Computed values

Ti6Sn2O (space group P-3m1) / HSE06 / theoretical bandgap: 0.0 eV